{"formula": "S4Sc2Zn", "sg": "#62", "xc": "r2SCAN shifted to the HSE06 gap", "long-wavelength refractive index": 2.53, "high-frequency dielectric constant": 6.41, "refractive index n (λ = 589 nm)": 2.73, "Δn(λ → ∞)": 0.008, "birefringence at 589 nm": 0.010, "direct absorption onset at α = 1 μm⁻¹ [eV]": 3.08}
{"formula": "CuF4Na2", "sg": "#14", "xc": "hybrid DFT (HSE06)", "calculated smallest valence-to-conduction band separation at the same k-point [eV]": 4.96}